Calculated properties

the gas-phase reaction MoCpMe(CO)3 → MoCp(CO)3 + Me; r2SCAN-D4//PBE0-D3(BJ); bond dissociation energy at 298 K (as an enthalpy) 174.3 kJ/mol
alpha-aluminum oxide, V_{Al} defect, charge -2, spin 1/2, about C1 symmetry, nucleus: O with 4 Al at 1.86 to 2.04 Å, 2.5 Å from the atom with the most spin; DD-PBE0 on HSE06 geometries; ¹⁷O A_iso -17.3 MHz; A_dip(¹⁷O) (A∥ = A_iso + 2A_dip) -16.1 MHz; spin density integrated over the atom's Voronoi cell 0.088 electrons
isolated system of one neutral strontium atom and one neutral tellurium atom, ΔE = E_pair − ΣE_atom, lowest electronic state identified; scalar-relativistic LDA (remark: not checked against measurements); E_int at R = 0.7 Å 987.8 eV; E_int at R = 0.8 Å 596.5 eV; E_int at R = 0.9 Å 374.8 eV; E_int at R = 1 Å 246.1 eV; E_int at R = 1.1 Å 166.8 eV; E_int at R = 1.2 Å 114.9 eV
an isolated pair of neutral P and Ta atoms, lowest electronic state found, head-on collision, by centre-of-mass energy; scalar-relativistic Hartree-Fock (remark: not checked against measurements; lacks spin-orbit coupling, which matters here); distance of closest approach at 1 eV 1.850 Å; distance of closest approach at 3 eV 1.753 Å; distance of closest approach at 10 eV 1.570 Å; distance of closest approach at 30 eV 1.329 Å; distance of closest approach at 100 eV 1.052 Å; distance of closest approach at 300 eV 0.807 Å
AlN(0001) with 3/4 ML NH2 and 1/4 ML NH3 on the top-layer Al atoms, reaction N-H* + RuCpEt(CO)2 → N-Ru(C5H5)(CO)2* + C2H6 (RuCpEt(CO)2 = dicarbonyl(cyclopentadienyl)(ethyl)ruthenium), 1.00 nm² of surface per supercell; HSE06-D3(BJ)//r2SCAN+rVV10 (remark: not checked against measurements; the polar slab has an unscreened field); ΔE, separated reactants → adsorbed products 0.13 eV; reaction energy from the separated reactants to the separated products 0.47 eV; desorption energy E_des of the gas-phase product 0.34 eV
monoclinic HZO (Pc), H_{i}-V_{O}, polar orthorhombic phase, Hf and Zr in alternate (001) planes, charge +1, at a 3-fold site of O, C1 symmetry, local vibrational mode: the 2nd highest of 3; HSE06 at r2SCAN's lattice (remark: the H fills the vacancy; the structure may be metastable in r2SCAN); harmonic frequency ω 976 cm^-1
bare Cu(111) against amorphous Si3N4 having 4.3 NH2 and 4.3 NH sites per nm², initial uptake of tetrakis(tert-butoxo)hafnium after the inhibitor acetic acid (100 Pa; a full layer wherever it stays), at 10 Pa precursor; transition-state theory on rev-vdW-DF2//r2SCAN+rVV10 (no better than guessing on published processes) (remark: this method missed its lab check on sticking probabilities; first steps on ideal surfaces, not a film's selectivity; one patch of a glass that a learned potential made; the limits are for a further step that takes 1 s or no time; the slab has a lower form; this approach missed its lab check on selectivity; uptake on Cu(111) may be too low; uptake on Si3N4 is rough); lower limit of log_10[R_uptake(Cu(111))/R_uptake(Si3N4)] at 350 °C 17.2; upper estimate of log10 of the uptake rate on Cu(111) relative to Si3N4 at 350 °C 21.5
wurtzite GaN with 33.3% Sc on the cation sublattice, (0001) layer biaxially strained by +1%, one Ga32Sc16N48 quasirandom cell, no configurational averaging; r2SCAN+rVV10; crystal density 5.078 g cm⁻³; effective frequency of polar phonons polarized perpendicular to c 530 cm^-1; effective polar phonon frequency along c 448 cm^-1
a-InGaZnO4 cooled at a rate of 3 × 10¹² K/s, Zn atom (bonded to 4 O; 3.89 Å from the defect) at an O vacancy (charge 0; the missing O was bonded to 2 In and 1 Zn; nearest metals Zn at 1.6 Å, In at 1.9 Å, In at 1.9 Å, Ga at 3.3 Å and Zn at 3.6 Å); DFT-r2SCAN (remark: such values missed their lab check; a learned potential made the glass); electric quadrupole interaction constant C_Q(⁶⁷Zn) -20.8 MHz; EFG asymmetry parameter η 0.75
orthorhombic titanium disilicide (Fddd), migration of the nitrogen interstitial, a shortest and c longest, fastest direction ∥ [010]; RPBE + harmonic transition-state theory on rescaled r2SCAN geometries and vibrations (remark: not checked against measurements); common logarithm of the diffusion constant in m² s⁻¹ at 100 °C -17.5; common logarithm of the diffusion constant in m² s⁻¹ at 400 °C -12.5; common logarithm of the diffusion constant in m² s⁻¹ at 800 °C -10.1; diffusion Ea (local Arrhenius slope, 400 °C) 0.83 eV; log10 of the diffusion pre-exponential factor D0 (m²/s) at 400 °C -6.2
SiH2(NHtBu)2 adsorbed on dried amorphous SiO2, with strained, exposed Si and 1.4 free OH per nm², coverage 0.69 × 10¹⁴ cm⁻², molecular state; rev-vdW-DF2//r2SCAN+rVV10 (remark: the same calculation in r2SCAN+rVV10 missed its lab check; one small patch, and a learned potential made the glass; the surface is metastable, as it has a lower form); adsorption energy, defined as E(adsorbate/surface) − E(surface) − E(free adsorbate) -1.80 eV
Ge(001)-(2×1):H surface, apart from the reacting sites, reaction C2H2(g) → C2H2* (addition to dangling bonds; one C atom bonds to each site) at the two atoms of one dimer (bare Ge and bare Ge), slab model with a 2.56 nm² lateral cell; r2SCAN+rVV10; distance between C and Ge at the transition state, the shorter of two bonds the reaction forms 2.13 Å; distance between C and Ge at the transition state, the longer of two bonds the reaction forms 3.03 Å; lower bound on the imaginary vibrational wavenumber of the transition state 195 cm^-1
the aqueous cleavage of the Ge-H bond of GeH(GeH3)2-H (a cluster model of germanium) by HF with H3O⁺, 3 further explicit waters, etchant at 1 mol/L, its parts already together, direct path with no adduct; ωB97M-V/C-PCM//B3LYP-D4 (remark: this method missed its lab check; ωB97M-V's barriers for Ge and SiGe are far above those from measured etch rates); effective activation Gibbs energy at 25 °C (maximum rise above the lowest preceding minimum, reactants included) 148.6 kJ/mol; log₁₀(k_TST/s⁻¹) per bond (25 °C, [preassociated etchant] = 1 M) -13.2
amorphous Si40O40N18C10H14 cell representing SiOCN with 11 at.% H, reaction Si-C + HF → Si-F + H-C of one molecule with one Si-C bond, for one representative 1.84 Å Si–C bond, attacked Si coordinated by 1 O and 3 C, leaving C by 2 H and 2 Si, at 105°, 109° and 114° to the breaking bond; r2SCAN on r2SCAN+rVV10 geometries (remark: not checked against measurements; the glass is a bond-switching model); energy of the pre-reaction complex relative to the gas-phase molecule and the bare glass 0.69 eV
Ag on Ta's site in amorphous Ta4N5, mean over sites; DFT-r2SCAN (remark: not checked against measurements; a learned potential made the glass; some hops differ from the host atom's; only 1 site gave a value; sites were chosen for an easy hop of the host's atom); Ea(vacancy hop) − Ea(Ta self-hop), from barrier difference minus vacancy binding 0.63 eV
bond scission in a free InCl2(NH3) molecule to form InCl2 and NH3; CCSD(T)//ωB97X-D3(BJ) (remark: not checked against measurements); 0 K bond dissociation energy 0.89 eV